{"formula": "reactant complex of the gas-phase oxidative addition MoCp(CO)(NO) + HBr → MoHCpBr(CO)(NO)", "case": "singlet state", "xc": "r2SCAN-D4//ωB97X-D3(BJ) (ωB97X-V for some structures)", "remark": "not checked against measurements", "enthalpy relative to the separated reactants at 298 K [kJ mol⁻¹]": -81.8}
{"formula": "reaction H2* → 2 H* on Al-terminated Al3Ti(110) precovered with 21.4 H per nm²", "case": "slab area 1.4 × 10⁻¹⁴ cm² per cell", "xc": "harmonic transition-state theory on RPBE//rev-vdW-DF2", "remark": "the barrier may be too high, as the path starts above the reactants' lowest state; the layer rearranges into a higher form than its reference, and a lower one may exist; DFT didn't follow the whole path", "log10 of the forward rate constant in s⁻¹ at 200 °C": -6.9, "log10 of the forward rate constant in s⁻¹ at 300 °C": -3.9, "log10 of the forward rate constant in s⁻¹ at 400 °C": -1.8, "log10 of the reactive sticking coefficient at 300 °C, neglecting site blocking by the layer": -17.2}
{"formula": "AlAs (space group F-43m) doped with 6.8×10²⁰ cm⁻³ C occupying 3.12% of the As sublattice", "case": "periodic dopants in charge state q = 0, undoped lattice parameters from r2SCAN, w/o SOC", "xc": "LAK on r2SCAN geometries", "remark": "not checked against measurements", "number of mobile holes per impurity atom": 1}
{"formula": "rhombohedral barium titanate", "case": "point defect Li_Ba", "xc": "HSE06", "remark": "a further charge may be stable; not checked against measurements", "most positive stable charge [e]": 3, "lowest stable defect charge state [e]": -1}